Simulation summary

formula	case	method	remark	ΔE_seg for the lowest-energy segregation site, bulk CoSi2 substitutional reference (negative = attractive) [eV]
S substituting for Co at the coincidence interface of Si-terminated CoSi2(111) with Ti(0001)	Γ = 1/0.86 atoms/nm², 7:12 interface supercell, twisted by 10.9°, Ti lattice strained -2.2% and -2.2%	r²SCAN	not checked against measurements; an idealized interface, with no sites tried inside the Ti; the partner has distorted; a lower, rearranged form isn't counted; may depend strongly on the coverage; the host has moments that may be an artifact; the interface was relaxed in a higher electronic state	0.06
P substituting for Co at the coincidence interface of Si-terminated CoSi2(111) with bcc Ta(110)	one solute atom per 1.22 nm², matched at 5:8 surface cells, rotated by 24.7°, Ta strained by 0.5% and -1.5%	RPBE	not checked against measurements; an idealized interface, with no sites tried inside the Ta	0.06
substitutional Cl on the Co site at the coincidence-site interface of Si-terminated CoSi2(111) and Si-terminated 3C-SiC(111)	areal solute density 1/1.10 nm⁻², commensurate 9:13 surface cells, θ = 13.9°, ε(SiC) = 1.5%, 1.5%	GGA-PBEsol	not checked against measurements; an idealized interface, with no sites tried inside the SiC; a lower, rearranged form isn't counted	-0.71
Cl occupying an interfacial Si site in the coincidence-matched Si-terminated CoSi2(111)/Ru(0001) heterostructure	Γ = 1/0.86 atoms/nm², 7:13 interface supercell, twisted by 5.2°, Ru lattice strained 2% and 2%	r²SCAN	not checked against measurements; an idealized interface, with no sites tried inside the Ru	-0.43